r2SCAN run on V_O centre in the near-interface region of the SiO2/4H-SiC(11-20) system, 2-coordinated site (all Si) in amorphous SiO2, 0.6 Å away from interface 1 (remark: one site in one model; one charge is only metastable; the same calculation in HSE06 missed its lab check) finished: ε(+2/+1) − E_VBM, 4H-SiC = -0.57 eV, ε(+1/0) − E_VBM, 4H-SiC = -0.09 eV